DFT results

When Ba4Mg3 (I4/mmm) is calculated with PBEsol, the formation energy is -0.02 eV per atom. We ran HSE06 on CuInSn (R-3m) (remark: doubtful: it includes the strain energy of another functional's geometry) and found that its formation energy is -0.01 eV per atom.